First-principles data

[LDA] In3GaN2As2 (Amm2, orthorhombic), neutral vacant As site (Va_As), supercell of 32 atoms: density of states within about 0.4 eV of the Fermi level = 0.196 states/eV per atom
[SOGGA] hexagonal PdTe(10-10), slab thickness = 3.6 Å: density of states within about 0.2 eV of the Fermi level = 0.602 states/eV per atom
[HSE06] SrAu2Sn2(010) (P21/m, monoclinic), slab thickness = 9.2 Å: density of states within about 0.2 eV of the Fermi level = 0.414 states/eV per atom
[HSE06] Y2CoPtC (P4/mmm, tetragonal): density of states within about 0.4 eV of the Fermi level = 0.358 states/eV per atom
[GW (G0W0 from r2SCAN)] Sr2SbBr, (001) film, about 10 Å thick ({100} on the underlying cubic axes): calculated band gap = 2.6 eV
[PBEsol] ilmenite CdSnO3, Er substituting for Cd (Er_Cd), 1 in every 8 substituted: lattice constant a = 5.497 Å, lattice constant c = 15.04 Å, mean distance from the doped site to its 6 nearest neighbours = 2.304 Å, change in volume per atom = 1.098 %
[LDA] ScZrRuIn(110) (P4mm, tetragonal), slab thickness = 6.8 Å: work function = 4.2 eV
[PBEsol] Li2AuSn2 (Fddd, orthorhombic), Pt substituting for Au (Pt_Au), 1 in every 6 substituted: substitution energy = -0.4 eV
[HSEsol] NiV2S4 (C2/m), (001) surface, 5.2 Å film: density of states within about 0.2 eV of the Fermi level = 0.137 states/eV per atom
[OFR2] Hf3Ti2Sb3 (P63/mcm, hexagonal): density of states within about 0.4 eV of the Fermi level = 0.827 states/eV per atom
[PET-MAD-S 1.6 (machine-learned potential)] Zr5Mo (P4/mmm, tetragonal): energy of formation = 0.0 eV per atom
[WC] InP(001) (P42/mnm, tetragonal), slab thickness = 10.4 Å (remark: doubtful: it includes the strain energy of another functional's geometry): surface energy = 0.7 J/m² [observed: InP (F-43m): surface energy = 0.86 J/m² (single crystal, (110) face, indentation bend fracture)]